* dehydrated a-SiO₂ (strained, exposed Si sites, 1.4 free OH nm⁻²), C atom (bonded to 3 H and O; one of 3 alike) of intact adsorbed Si(nPr)(OMe)3, θ = 0.69 nm⁻²: r²SCAN ΔSCF on r²SCAN+rVV10 geometries (remark: its lab check passed, but had no case like this; one small patch, and a learned potential made the glass; the surface is metastable, as it has a lower form) E_B(C 1s) (adsorbate-free surface E_vac = 0, calibrated to one experimental line) 292.85 eV